Calculated properties

Crystal & Symmetry & System & Method & Surface energy [J/m²] \\
\hline
FeB-type HfSi & No. 62 & (100)-oriented surface, 13.6-Å-thick slab & r²SCAN & 2.62 \\